First-principles data

[r²SCAN] amorphous indium gallium zinc oxide with an atomic ratio of In:Ga:Zn = 1:1:4, O atom (bonded to 1 In and 3 Zn; 3.08 Å from the defect) at interstitial H (charge +1; as a hydroxyl; nearest metals Zn at 2.3 Å, Ga at 2.5 Å, Zn at 2.5 Å, In at 2.6 Å and Zn at 2.9 Å) (remark: such values missed their lab check; a learned potential made the glass; includes a lasting rearrangement of the glass): quadrupole coupling C_Q of ¹⁷O = -3.11 MHz, field-gradient asymmetry η = 0.53
[HSE] β-silicon nitride, As_Si defect, q = +1: on-site force constant of As (softest direction) = 38.7 eV/Å², on-site force constant of As (intermediate direction) = 42.4 eV/Å², on-site force constant of As (stiffest direction) = 45.7 eV/Å²
[HISS] dangling bond of a carbon antisite (top-layer silicon site, bonded to three carbon atoms) near the polar-face 4H-SiC–SiO2 interface of model 4, 0.9 Å into the 4H-SiC from interface 1, the Si face, (0001), of 4H-SiC against SiO2, total charge 0, reaction: C• + H2S → C-SH + H (remark: one path at one site in one model; the released atom ends up bonded, not free; not checked against measurements): energy of the initial state relative to the neutral dangling bond alone and H2S in the gas = 1.36 eV, energy of the transition state relative to the neutral dangling bond alone and H2S in the gas = 2.41 eV, energy of the final state relative to the neutral dangling bond alone and H2S in the gas = -0.12 eV
[PBE0-D3(BJ)//ωB97X-D3(BJ)] gas-phase dissociative electron attachment e⁻ + GaMe2(OAc) → GaMe(OAc) + CH3⁻ (remark: not checked against measurements): thermochemical threshold energy at 0 K = 3.31 eV
[r2SCAN ΔSCF] amorphous indium gallium zinc oxide with an atomic ratio of In:Ga:Zn = 3:1:2, In atom (with a share of the trapped electrons; neighbours O at 2.23, 2.25, 2.28 and 2.30 Å; nearest metal Zn at 3.10 Å; 1.66 Å from the defect) at an O vacancy holding one H (charge -1; as H on metal; the missing O was bonded to 3 In and 1 Zn; nearest metals In at 1.7 Å, In at 2.1 Å, In at 2.5 Å, In at 2.7 Å and Zn at 3.7 Å) (remark: not checked against measurements; a learned potential made the glass; it may ionize in a larger cell; metals trap two of the electrons, and in HSE06 such forms are almost never as stable as charge +1; without the cell's charged background, about 0.2 eV higher per unit of positive charge): core-level In 3d binding-energy shift (relative to its element's mean in the defect-free film) = -0.45 eV
[HSE] monoclinic hafnia, (F_O–F_O) defect complex, lowest-energy structure taken separately for each charge (remark: the pair may not be bound; not checked against measurements): change in formation energy at a hydrostatic volume change of -1.5% (charge +2, Fermi level at the valence band top) = 6 meV, change in formation energy at a hydrostatic volume change of +1.5% (charge +2, Fermi level at the valence band top) = -41 meV, change in formation energy at -2% biaxial strain in the (001) plane (charge +2, Fermi level at the valence band top) = -127 meV, change in formation energy at +2% biaxial strain in the (001) plane (charge +2, Fermi level at the valence band top) = -17 meV, change in formation energy at -1% strain under uniaxial stress along [100] (charge +2, Fermi level at the valence band top) = -59 meV, change in formation energy at +1% strain under uniaxial stress along [100] (charge +2, Fermi level at the valence band top) = 50 meV
[ωB97M-V//ωB97X-D3(BJ)] gaseous AlCl2(OMe), name: dichloro(methoxo)aluminium: O 2p share of the orbital emptied by vertical ionization = 67 %, H 1s share of the orbital emptied by vertical ionization = 14 %, C 2p share of the orbital emptied by vertical ionization = 8 %, Cl 3p share of the orbital emptied by vertical ionization = 7 %, root-mean-square radius of the orbital emptied by vertical ionization = 1.6 Å
[PBEsol on HSE06 geometries] HZO in Pc, (Al_Hf–V_O) defect complex, polar orthorhombic phase, Hf and Zr in alternate (001) planes, charge 0, spin 1/2, on the O site with 2 Hf and 2 Zr at a mean 2.19 Å, about C1 symmetry, nucleus: Zr with 6 O at 2.03 to 2.26 Å, 3.52 Å from the atom with the most spin (remark: hardly checked against measurements for such a metal; the orbital term is left out, and may be large; the isotropic part lacks core polarization): axial ⁹¹Zr hyperfine coupling b (A∥ = a + 2b) = -12.7 MHz
[ωB97M-V//r2SCAN+rVV10 with a CCSD(T) cluster correction] Si(100)-(2×1), with one H on each dimer atom, etch step (*Si)2(*SiH)SiH + HF(g) + H2O(g) → (*Si)(*SiH)SiHF + *SiH + H2O(g) (HF breaking the Si-Si back bond, with H2O as the proton's relay), 1.18 nm² cell (remark: r2SCAN+rVV10 missed its lab check on barriers): activation barrier (from the adsorbed state) = 1.85 eV, transition-state energy (relative to the separated reactants) = 1.17 eV, reverse barrier (from the adsorbed products) = 1.95 eV
[HSE06 on r2SCAN geometries] SiC in F-43m, perfect screw dislocation, Burgers vector 1/2⟨110⟩, line along ⟨110⟩, core structure: glide set, reconstructed with a double period, dipole array with cores 15 Å apart (remark: this method missed its lab check): highest filled level above the bulk valence band (with a bulk gap of 2.23 eV) = 0.28 eV, lowest empty level above the bulk valence band (with a bulk gap of 2.23 eV) = 2.23 eV
[TASK] N on O's site near the interface of amorphous HfO2 on amorphous InGaZn4O7, 0.5 Å into the amorphous InGaZn4O7 from interface 1 (remark: one site in one model; the glass itself may hold the carrier; its depth differs with its charge; the same calculation in HSE06 missed its lab check): transition level above valence band of amorphous InGaZn4O7 (+2/+1) = 0.48 eV
[r2SCAN-D4//ωB97X-D3(BJ)] gaseous NbO(NH2)⁻, quartet, anion of: amidooxoniobium (remark: the doublet is spin-contaminated, so the true gap may differ much; a ground state's spin is unsure): electronic energy of the doublet relative to the quartet = 0.15 eV
[harmonic transition-state theory on rev-vdW-DF2] surface reaction H2O* + Cl* ⟶ HCl* + OH* on the Ni/Si-terminated NiSi(111) slab (remark: this method missed its lab check on barriers): log10 of the forward rate constant in s⁻¹ (200 °C, per site at unit coverages) = 8.9, log10 of the forward rate constant in s⁻¹ (300 °C, per site at unit coverages) = 9.4, log10 of the forward rate constant in s⁻¹ (400 °C, per site at unit coverages) = 9.9, log10 of the backward rate constant in s⁻¹ (300 °C, per site at unit coverages) = 11.6
[HSE06 (partly with r2SCAN force constants) + T-matrix and Boltzmann transport] indium(III) phosphide, vacant In lattice site, q = -3, defect density 1×10²⁰ cm⁻³, RTA at 300 K, without phonon-carrier scattering (remark: the same calculation in r2SCAN missed its lab check on dopants that give free carriers; the defect's scattering is probably a little low; the change in the bonds probably reaches beyond the atoms calculated; from a small supercell, whose images affect the defect strongly; a lower structure may have been missed; this charge state may not be the stable one): phonon frequency (below which 50% of the heat is carried) = 0.76 THz, phonon mean free path (below which 50% of the heat is carried) = 700 nm
[LC-ωPBE-D3(BJ)/SMD//B3LYP-D4] the aqueous cleavage of the Si-F bond of Si(SiH3)3-F (a cluster model of silicon after a halogen's etch) by OH⁻, no further explicit waters, etchant at 1 mol/L, associative path (remark: this method missed its lab check; with so few waters the separated reactants lie too high, so the etchant seems too reactive): Gibbs energy of the reactant complex relative to the separated reactants (25 °C) = 21.9 kJ/mol, Gibbs energy of the intermediate relative to the separated reactants (adduct, 25 °C) = -66.8 kJ/mol, Gibbs energy of the second transition state relative to the separated reactants (Si-F breaks, 25 °C) = -41.7 kJ/mol, Gibbs energy of the product complex relative to the separated reactants (25 °C) = -70.0 kJ/mol
[transition-state theory on ωB97M-V//r2SCAN+rVV10] methylated amorphous SiO2 (a model of SiOCH), with 2.8 Si-CH3 and 1.4 OH per nm², reaction O-H* + Ru(EtCp)(dmpd) → O-Ru(EtCp)* + Hdmpd (Ru(EtCp)(dmpd) = (2,4-dimethylpentadienyl)(ethylcyclopentadienyl)ruthenium), 1.45 nm² cell, gas at 10 Pa (remark: r2SCAN+rVV10 missed its lab check on sticking probabilities; one patch of a glass that a learned potential made; the saddle may be that of another motion; the slab may have a lower form): Arrhenius activation energy of the reaction from the adsorbed state (250 °C) = 1.47 eV, log10 of the rate constant of the reaction from the adsorbed state in s⁻¹ (250 °C) = -1.1, log10 of the reverse rate constant in s⁻¹ (250 °C) = 4.0, log10 of the forward rate per site in s⁻¹, ignoring the reverse reaction (250 °C) = -5.9